DFT results

| Crystal | Symmetry | Functional | Result |
|---|---|---|---|
| Co2Cu | C2/m | MEAM (force field) | bulk modulus B 172 GPa |
| ordered ZnSe0.5Te0.5 | P3m1 | DFT (PBEsol) | lattice parameter a 4.135 Å; lattice parameter c 6.795 Å; density 5.566 g cm⁻³; average distance from each atom to its closest neighbor 2.492 Å; shortest interatomic distance 2.442 Å |
| ordered Mg0.6Zn0.1Cd0.3O | Pm | SevenNet-0 (machine-learned potential) | bulk modulus B 149 GPa |
| ordered Cd0.5Zn0.5O | P3m1 | DFT (r2SCAN) | lattice parameter a 3.395 Å; lattice parameter c 11.27 Å |